Computed values

KGdSe₄ (space group P4/nbm) by r2SCAN+rVV10 → net magnetic moment μ 0.00 μB per atom
Mn₂Co (space group C2/m) by r2SCAN → net magnetic moment μ 0.00 μB per atom
elpasolite K₂NaFeF₆ by r2SCAN+U → net magnetic moment μ 0.00 μB per atom
CaMnP2O7 (space group P-1) by r2SCAN+U → net magnetic moment μ 0.00 μB per atom
Fe₂TiTe₃ (space group P2₁/m) by r2SCAN+rVV10 → net magnetic moment μ 0.00 μB per atom
PaHSeCl (space group R3m) by r2SCAN+rVV10 → net magnetic moment μ 0.25 μB per atom
FeCo (space group P3̄m1) by r2SCAN → net magnetic moment μ 2.35 μB per atom; vs expt.: FeCo (ordered CsCl type, Pm-3m): saturation moment per atom 2.5 μB (298 K, atomically ordered, approximate value)
KRhF₆ (space group R3̄m) by r2SCAN → net magnetic moment μ 0.00 μB per atom